H/Si(110) surface, H-covered everywhere but the reaction site, reaction SiH2Cl2(g) → SiH2Cl* + Cl* (dissociative adsorption) at two bonded surface atoms (bare Si and bare Si), 1.25 nm² cell
functional: HSE06-D3(BJ)//r²SCAN+rVV10 with a ωB97M-V cluster correction
remark: not checked against measurements
energy of adsorption before reaction, with negative values for bound states: -0.50 eV
reaction energy relative to the separated reactants: -2.36 eV

(101)-oriented α-cristobalite SiO₂ with 4.9 single surface silanol groups per square nanometer, etch step (*O)3GeF + HF(g) → (*O)2GeF2 + *OH (HF breaking the Ge-O back bond; Ge in place of the reacting Si atom), 1.63 nm² cell
functional: HSE06-D3(BJ)//r²SCAN+rVV10
remark: not checked against measurements
energy change on adsorption of the intact reactant (negative if bound): -0.62 eV
reaction energy from separated reactants to product: -0.13 eV
ΔEr for the best of the sites examined (separated reactants to product): -0.19 eV